We ran DFT (r2SCAN) on a (11$\bar{2}$0)-oriented TlAgO$_2$ surface (R$\bar{3}$m) and found that its surface energy is 0.62 J/m². When a (133)-oriented Ce$_3$PtZrO$_9$ surface (Fmmm) is calculated with DFT (r2SCAN) (remark: with the H2O split), the adsorption energy of H2O on a metal or metalloid ion is -1.71 eV and the adsorption energy of H2O on a metal or metalloid ion less that of NH3 is 0.61 eV. When Zr$_3$O (P321) is calculated with DFT (r2SCAN), the mean surface energy of the equilibrium shape is 1.36 J/m², the share of the equilibrium shape on its main form of face is 47 %, the flatness of the equilibrium shape is 2.02, the elongation of the equilibrium shape is 1, the sphericity of the equilibrium shape is 0.85 and the formation energy of a 5 nm particle is -1.240 eV per atom. We ran hybrid DFT (HSE06) on Cd10P2O4S9F4 (P1) and found that its computed band gap is 2.27 eV. When YAgSb$_2$ (P4/nmm) is calculated with DFT (r2SCAN), the formation energy is -0.70 eV per atom. When Co2Ni3Zn2Ga2Ge2 (Immm) is calculated with DFT (r2SCAN), the shear modulus is 64 GPa and the Young's modulus is 167 GPa. We ran DFT (r2SCAN) on SrNdGaO$_4$ (P2$_1$/c) and found that its shear modulus is 52 GPa and its Young's modulus is 137 GPa. We ran DFT (r2SCAN) on FePd$_3$ (P4/mmm) and found that its volume is 14.3 Å³ per atom.